formula & space group & system & theory & remark & result \\
\hline
the reaction cyclo[CH2CH2CH2CHCHCH]* → chd* + H* on Mo/N-terminated β-Mo2N(001) & - & chd: 1,3-cyclohexadiene & rev-vdW-DF2 & not checked against measurements & surface reaction energy ΔE, each adsorbate in its own cell -0.29 eV \\
a-GaZnO (Ga:Zn = 5:1) & - & Ga atom (bonded to 4 O; 3.06 Å from the defect) at interstitial H (charge -1; as a hydroxyl; nearest metals Zn at 2.4 Å, Ga at 2.4 Å, Ga at 2.9 Å, Ga at 3.1 Å and Ga at 3.6 Å) & LAK on r²SCAN geometries & such values missed their lab check; a learned potential made the glass; metals trap two of the electrons, and in HSE06 such forms are almost never as stable as charge +1; includes a lasting rearrangement of the glass & ⁷¹Ga NMR quadrupolar coupling parameter C_Q 21.0 MHz \\
Mo(110) (clean surface) & - & reaction MoCp2H2 → MoH(C5H5)2* + H* (MoCp2H2 = bis(cyclopentadienyl)dihydridomolybdenum) at a full inhibitor layer of butanethiol (bound by BuSH → C4H9S* + ½ H2; 5.9 per nm²), less one molecule per cell,, 1.54 nm² cell & rev-vdW-DF2//r²SCAN+rVV10 & not checked against measurements; the inhibitors move aside, over an unknown barrier & reaction energy from the separated reactants to the adsorbed products 0.15 eV \\
cubic silver (Ag) & Fm$\bar{3}$m & freestanding NW (wire axis ∥ [111], D = 0.47 nm), 7 atoms per repeat & DFT-r2SCAN & magnetic here, unlike the bulk, perhaps spuriously & mean change in bond length after relaxation, relative to the as-cut structure -3.1 %; max. NW cross-sectional width (nucleus to nucleus) 3.2 Å \\